Calculations on Mn2ScCaGe2 (P-3m1, trigonal) (ferromagnetic alignment) with GGA-PBEsol yield an average DOS within approximately ±0.4 eV of the Fermi level of 0.859 states/eV per atom, a spin polarisation near the Fermi level of -49.25 % and a largest single-site spin moment (m_max) of 2.972 μB.